{"formula": "Si(001)-2×1 with all other surface sites capped by H", "case": "band of the symmetric B-H stretch of BH2 bonded to two Si (one mode per cell) at the reacting site after the step B2H6(g) → BH3* + BH3(g) (at the two atoms of one dimer (bare Si and bare Si)), cell area 2.4 nm²", "xc": "r2SCAN+rVV10", "remark": "the product may have lower forms", "harmonic vibrational wavenumber ν̃ [cm⁻¹]": 2513, "anharmonic wavenumber estimated from a Morse potential [cm⁻¹]": 2410, "harmonic vibrational frequency upon H-to-D isotopic substitution [cm⁻¹]": 1815}
{"formula": "amorphous SiO2 surface model (OH coverage = 4.1 nm⁻²)", "case": "band of the umbrella of CH3 bonded to N (mixed with the antisymmetric deformation of CH3 bonded to N; 4 modes per cell) at the reacting site before the step O-H* + O-Hf(C5H5)(NMe2)2* → (O)2Hf(C5H5)(NMe2)* + HNMe2 (earlier: HfCp(NMe2)3 binds at O-H and loses NMe2 as HNMe2), cell area 1.5 nm²", "xc": "rev-vdW-DF2", "remark": "such values missed their lab check in r2SCAN+rVV10; one small patch, and a learned potential made the glass", "harmonic vibrational frequency (intensity-weighted average) [cm⁻¹]": 1404}